crystal & system & theory & remark & result \\
\hline
non-crystalline InGaZnO$_4$ formed by cooling at 270 kelvin per picosecond & H atom (of a hydroxyl; nearest O at 0.983 and 1.79 Å; its O has Ga at 1.87 Å (which has 4 O), In at 2.26 Å (6 O)) at interstitial H (charge +1; as a hydroxyl; nearest metals Ga at 2.4 Å, Ga at 2.6 Å, In at 2.7 Å, In at 2.8 Å and Ga at 2.9 Å) & HSE06 on r2SCAN geometries & such values missed their lab check, which had only other elements; a learned potential made the glass & ²H quadrupole coupling C_Q (eQV_zz/h) 0.235 MHz; EFG asymmetry parameter η 0.07 \\
amorphous SiO2 with 4.1 OH per nm² & etch step (*O)3Si(OH) + HF(g) → (*O)3SiF + H2O(g) (HF replacing OH, with a neighbouring group of the surface as the proton's relay), at a site where one Si atom starts bonded to O at 1.60, O at 1.63, O at 1.64, O at 1.64 Å, 1.45 nm² cell & ωB97M-V//r2SCAN+rVV10 & r2SCAN+rVV10 missed its lab check on barriers; one patch of a glass that a learned potential made; one site of one small amorphous model; the surface is metastable, as it has a lower form & barrier height measured from the adsorbed state 1.49 eV; transition-state energy relative to the separated reactants 0.95 eV; reverse reaction barrier with the products still adsorbed 1.52 eV \\